Computed values

[r²SCAN] GaPSSe3 [P1]: aggregate shear-wave velocity VS = 2.021 km/s, ΘD (elastic) = 225.2 K
[PET-OMAD-S (machine-learned potential)] SnMg2GeO6 [No. 146]: aggregate shear-wave velocity VS = 4.073 km/s, ΘD (elastic) = 615.2 K
[PET-OMat-S (machine-learned potential)] ZnNa4AsP [No. 160]: aggregate shear-wave velocity VS = 2.274 km/s, ΘD (elastic) = 253.3 K
[SevenNet-l3i5 (machine-learned potential)] Zn2RbCsI6 [No. 8]: aggregate shear-wave velocity VS = 0.847 km/s, ΘD (elastic) = 76.03 K
[PET-MAD-S 1.6 (machine-learned potential)] Zn2CdMgTe4 [No. 82]: aggregate shear-wave velocity VS = 1.836 km/s, ΘD (elastic) = 194.2 K
[PBEsol] La3LuS4TeSe [P1]: aggregate shear-wave velocity VS = 1.772 km/s, ΘD (elastic) = 187.5 K
[PBEsol] Al4SbAs3 [No. 4]: aggregate shear-wave velocity VS = 2.988 km/s, ΘD (elastic) = 351.9 K
[HSE12s] BiCd3ClI2 [No. 6]: aggregate shear-wave velocity VS = 1.107 km/s, ΘD (elastic) = 107.4 K